Fe2CoNi (space group I-4m2)
functional: MACE-MPA-0 (machine-learned potential)
lowest optical phonon at the zone centre (negative if imaginary): 158.3 cm⁻¹

TiSiC2 (space group P3m1)
functional: HSE06
calculated widest gap near the Fermi level: 1.678 eV
calculated gap between filled and empty levels: 1.678 eV

alpha-Bi$_{2}$SeO$_{5}$, $\mathrm{V_{Bi}}^{0}$ (site 2 of 3), periodic cell with 32 atoms
functional: r2SCAN+D3(BJ)
mean outward shift of the defect site's first shell of neighbours: 0.044 Å
largest shift of a host atom: 0.846 Å

In$_{2}$Ga$_{2}$Al$_{2}$Sb$_{5}$As (space group Cm), two solute atoms near each other
functional: PBEsol
remark: doubtful
interaction energy of the pair (negative for attraction): -0.220 eV

Sc$_{2}$Ge$_{2}$S$_{5}$ (space group P$\bar{3}$m1), sheet, N = 2 layers
functional: optB88-vdW
calculated band gap: 1.07 eV

Cu6Br2FI3 (space group P31m)
functional: PBEsol
density: 5.783 g/cm³
mean distance to the nearest neighbour: 2.336 Å
lattice constant a: 6.950 Å
lattice constant c: 6.458 Å
mean distance from Br to its 4 nearest neighbours: 2.465 Å
mean distance from F to its 4 nearest neighbours: 2.198 Å

Sc$_{2}$Ni$_{2}$In (space group P4/mbm), $\mathrm{V_{Ni}}^{0}$, periodic cell with 30 atoms
functional: PBE
remark: doubtful: the average over energy may be far from the value at the Fermi level itself, and can even change the other way
density of states within about 0.4 eV of the Fermi level: 0.737 states/eV per atom

α-quartz GeO$_{2}$
functional: LDA
electron effective mass: 0.40 electron masses